DFT results

| formula | functional | d_min(adatom–Pt) at the lowest-energy adsorption site [Å] | elevation above the unadsorbed surface's outermost atom at the energetically lowest site [Å] | q_Bader at the most stable adsorption site [e] | abs(μ_spin) on the adatom (Hirshfeld, lowest site) [μ_B] |
|---|---|---|---|---|---|
| O adatom on Pt(100) | r2SCAN+rVV10 | 1.92 | 1.35 | -0.69 | 0.23 |